Simulation summary

crystal  case  method  remark  stable defect charge at E_F = 0, with E_F measured from the VBM of bixbyite In2O3 [e]
O vacancy with one extra N atom near the interface between (001)-oriented bixbyite In2O3 and an amorphous Al2O3 overlayer  7.3 Å away from interface 1, within the bixbyite In2O3  DFT-r2SCAN  one site in one model; shallow levels aren't counted; the defect moves or rebonds away from this site; a more oxidized form may be more stable  5